First-principles data

Q: What does GGA-PBEsol give for a film with its surfaces parallel to the (100) planes of intermetallic AgCu7 (about 7 Å thick, with rhodium in place of the outermost silver)?
A: The work function is 4.73 eV.

Q: What does GGA-PBEsol give for intermetallic MnFe3Ni2(110) surface (P4mm, tetragonal) (4.0 Å slab)?
A: The work function is 4.77 eV.

Q: What does r²SCAN give for a film with its surfaces parallel to the (110) planes of zirconium ruthenium oxide Zr3RuO (~9 Å thick, indexed on the ordered crystal's axes, outermost Zr replaced by Sn)?
A: The work function is 4.38 eV.

Q: What does HSE give for intermetallic Au6CuIn2(001) surface (P42/mnm, tetragonal) (6.0 Å slab)?
A: The work function is 4.49 eV.

Task: estimate the HSE result for a film with its surfaces parallel to the (100) planes of molybdenum boride MoB (about 8 Å thick, with tungsten in place of the outermost molybdenum).
Answer: work function 4.80 eV

Task: estimate the MVS result for a film with its surfaces parallel to the (010) planes of intermetallic MgSc3Zn (approximately 10 Å in thickness, {001}-oriented with respect to the parent tetragonal axes).
Answer: work function 3.45 eV

Q: What does GGA-PBEsol give for intermetallic Y5Sc4In4(101) surface (I4/m, tetragonal) (8.8 Å slab)?
A: The work function is 3.32 eV.

Q: What does TASK give for a (001) slab of iridium indium oxide IrInO4 (P21/c, monoclinic) (10.5 Å slab) (remark: doubtful: the smearing may have much effect on the result)?
A: The work function is 5.48 eV.

Q: What does r²SCAN give for intermetallic Ba6Pd2Zn(11-20) surface (P-31m, trigonal) (15.7 Å slab)?
A: The work function is 2.22 eV.

Q: What does r²SCAN give for CaNi2SiAs(100) surface (I4mm, tetragonal) (4.0 Å slab)?
A: The work function is 4.04 eV.

Task: estimate the r²SCAN result for the (110) surface of W2IrPt (P4/mmm) (9.6 Å film).
Answer: work function 4.79 eV

Task: estimate the r²SCAN result for the (11-20) surface of Hf4C2AsSe (P-6m2) (5.1 Å film).
Answer: work function 3.74 eV

Task: estimate the r²SCAN result for ordered Ta0.875Nb0.125(100) surface (I4/mmm, tetragonal) (9.3 Å slab).
Answer: work function 4.89 eV

Task: estimate the HSE result for intermetallic Pt3Cu(11-20) surface (R-3m, rhombohedral) (6.8 Å slab).
Answer: work function 4.74 eV

Task: estimate the GGA-PBEsol result for intermetallic CoPdCuSn(11-20) surface (P3m1, trigonal) (3.9 Å slab).
Answer: work function 4.44 eV

Q: What does r²SCAN give for intermetallic MgRuGa2(010) surface (P21/c, monoclinic) (11.1 Å slab)?
A: The work function is 4.63 eV.

Task: estimate the r²SCAN result for intermetallic Co4CuGa5(110) surface (P4/mmm, tetragonal) (4.0 Å slab).
Answer: work function 4.54 eV

Task: estimate the OFR2 result for intermetallic YCo4Sn6(001) surface (I-42m, tetragonal) (9.3 Å slab).
Answer: work function 4.60 eV

Q: What does HSE12s give for Sn5Se5S(100) surface (C2/m, monoclinic) (6.1 Å slab) (remark: doubtful)?
A: The work function is 4.86 eV.

Q: What does r²SCAN give for the (001) surface of Ti4MnSe8 (F-43m) (5.2 Å film)?
A: The work function is 4.86 eV.

Task: estimate the vdW-DF2 result for a (100) film of ZrMo4 (about 7 Å thick ({210} on the underlying cubic axes)).
Answer: work function 3.95 eV

Q: What does N12 give for a freestanding sheet of TaMoS2Se2 (P2/m, monoclinic) (2-layer)?
A: The work function is 5.17 eV.

Q: What does DFT-LDA give for L12 NbRu3(311) surface (Pm-3m, cubic) (5.8 Å slab)?
A: The work function is 4.30 eV.

Task: estimate the r2SCAN+SOC result for a (100) slab of zirconium niobium nitride ZrNb2N (P4/nmm, tetragonal) (9.8 Å slab).
Answer: work function 3.39 eV